{"formula": "In interstitial near the amorphous Al2O3/amorphous InGa3Zn2O8 interface", "case": "1.7 Å deep in a-InGa3Zn2O8 from interface 1, 5 O bonded in charge state +3, 3 O + 1 Zn bonded in charge state +1", "xc": "r2SCAN", "remark": "one site in one model; shallow levels aren't counted; includes a wider rearrangement of the stack", "lowest-formation-energy charge state across the whole amorphous InGa3Zn2O8 band gap [e]": 3}
{"formula": "Ge-on-Ga substitutional defect near the amorphous HfO2/amorphous InGa3Zn2O8 heterointerface", "case": "a-InGa3Zn2O8 side, 0.6 Å from interface 2, site with 4 O nearest neighbors", "xc": "TASK", "remark": "one site in one model; shallow levels aren't counted; includes a wider rearrangement of the stack", "lowest-formation-energy charge state across the whole amorphous InGa3Zn2O8 band gap [e]": 1}